LAK with a full core hole on r2SCAN geometries run on amorphous InGaZnO4 of low density (5.24 g/cm³), O atom (neighbours Zn at 2.03 Å (which has 4 O), Ga at 2.13 Å (5 O), In at 2.23 Å (6 O), In at 2.29 Å (6 O)), defect-free, quenched sample 5, 1 eV broadening, energy scale calibrated to ZnO's measured peak (remark: not checked against measurements; a learned potential made the glass) finished: maximum cross-section σ_max of the 1st of 2 O K-edge absorption peaks = 1.13 Mb, O K-edge absorption cross section at the 2nd of 2 peaks = 0.80 Mb